Simulation summary

H2AlCl5 [P1] by rVV10 -> incompressibility 8 GPa
TiTa4Mo [C2/m, #12] by r2SCAN meta-GGA -> DOS within ~0.2 eV of EF 1.226 states/eV per atom